Ti5MoCo4 in P4/mmm, neutral Ti vacancy (site 1 of 3), 40-atom cell, from the pure elements; BEEF-vdW; defect formation energy: 2.30 eV
Ni6AuZn5 in P2/m, no. 10, neutral Zn vacancy (next to 2 Au, 8 Ni and 2 Zn), 24-atom host supercell, chemical potentials taken from the elemental phases; SevenNet-l3i5 (machine-learned potential); defect formation energy: 1.82 eV
InGa4NAs4 in Cm, no. 8, neutral Ga on the As site (site 2 of 4), 30-atom host supercell, chemical potentials taken from the elemental phases; HSE06 hybrid DFT (remark: doubtful: it includes the strain energy of another functional's geometry); defect formation energy: 1.66 eV
TiTaNb2N4 in P4mm, no. 99, neutral Ti vacancy, 32-atom host supercell, chemical potentials taken from the elemental phases; r²SCAN+SOC; defect formation energy: 2.11 eV